Calculated properties

* tetragonal LiCu2Al2 intermetallic in P4/nmm, no. 129: SevenNet-l3i5 (machine-learned potential) ΔHf -0.1 eV per atom
* trigonal NbSnS3Se in P3m1, no. 156: PBE+D3(BJ) ΔHf -0.7 eV per atom
* trigonal gallium aluminum nitride GaAlN2 in P3m1, no. 156, P3m1 ordering, 33% unlike pairs: PBE+D3 ΔHf -0.9 eV per atom
* tetragonal lead calcium cadmium oxide PbCaCd2O4 in P4/mmm, no. 123: PBE ΔHf -1.2 eV per atom
* rhombohedral lead zirconium titanium oxide Pb2ZrTiO6 in R3m, no. 160: PBEsol ΔHf -2.4 eV per atom
* rhombohedral NiZnNBr in R3m, no. 160: PBE+D3(BJ) (remark: not the ground state) ΔHf 0.2 eV per atom
* PbSnS2 in Fd-3m: MACE-MPA-0 (machine-learned potential) ΔHf -0.5 eV per atom
* SnSi4Ge5 in Cm: PET-OMat-S (machine-learned potential) ΔHf 0.0 eV per atom
* orthorhombic MoAg intermetallic in Pmma, no. 51: PBE (remark: doubtful: it includes the strain energy of another functional's geometry) ΔHf 0.5 eV per atom
* In2O2Te in I4/mmm: MACE-MPA-0 (machine-learned potential) ΔHf -1.0 eV per atom
* rhombohedral GaAlAsSb in R3m, no. 160: PET-OMat-S (machine-learned potential) ΔHf -0.3 eV per atom
* orthorhombic titanium tungsten nitride Ti2WN3 in Immm, no. 71: AM05 ΔHf -1.5 eV per atom
* WMoS3Se in P3m1: PBE (remark: doubtful: it includes the strain energy of another functional's geometry) ΔHf -0.8 eV per atom
* monoclinic iridium ruthenium nickel silicide IrRuNi6Si8 in Pm, no. 6: LAK (remark: doubtful: it includes the strain energy of another functional's geometry) ΔHf -0.4 eV per atom
* orthorhombic tungsten molybdenum selenide WMoSe6 in Cmmm, no. 65: PBE ΔHf 0.1 eV per atom
* ZrMoSi4 in P2: LAK (remark: doubtful: it includes the strain energy of another functional's geometry) ΔHf -0.3 eV per atom
* rhombohedral zirconium titanium hafnium nitride ZrTi2Hf2N5 in R3m, no. 160: r²SCAN ΔHf -2.0 eV per atom
* hexagonal MoSSe in P-6m2, no. 187: optB88-vdW (remark: doubtful: it includes the strain energy of another functional's geometry) ΔHf -0.8 eV per atom
* antiperovskite Ni3ZnN: PBE ΔHf -0.1 eV per atom
* tetragonal yttrium magnesium bismuth antimonide YMgBiSb in P4/nmm, no. 129: PET-OMat-S (machine-learned potential) ΔHf -0.5 eV per atom
* FeCo3Pt2 in P3m1: r²SCAN (remark: doubtful: it includes the strain energy of another functional's geometry) ΔHf 0.0 eV per atom
* Li2MgSb in P63/mmc: PET-MAD-S 1.6 (machine-learned potential) ΔHf -0.4 eV per atom
* Sr2InPO6 in P4/mmm: PBEsol ΔHf -2.2 eV per atom
* hexagonal AuCd intermetallic in P63/mmc, no. 194: PBE+D3(BJ) ΔHf -0.1 eV per atom; vs observed: AuCd (phase not stated): formation enthalpy = -9.28 kcal/mol (298.15 K)
* hexagonal Na2V3S6Te in P-62m, no. 189: LDA ΔHf -1.1 eV per atom
* SbVSe4 in P-6m2: PET-OMat-S (machine-learned potential) (remark: doubtful: it includes the strain energy of another functional's geometry) ΔHf -0.2 eV per atom
* rhombohedral calcium nickel iridium oxide Ca3NiIrO6 in R-3c, no. 167: PBE+U ΔHf -2.3 eV per atom
* tetragonal Ge2SSe in P4/mmm, no. 123: PBE (remark: doubtful: it includes the strain energy of another functional's geometry) ΔHf -0.2 eV per atom
* monoclinic Y4N3F3 in P2/m, no. 10: SevenNet-0 (machine-learned potential) ΔHf -2.4 eV per atom
* orthorhombic indium gallium arsenide InGa2As3 in Imm2, no. 44: LAK (remark: doubtful: it includes the strain energy of another functional's geometry) ΔHf -0.5 eV per atom
* trigonal lithium manganese silver fluoride LiMn6Ag2F18 in P321, no. 150: PBE+U ΔHf -2.6 eV per atom
* VTiC2 in P-6m2: PBE ΔHf -0.5 eV per atom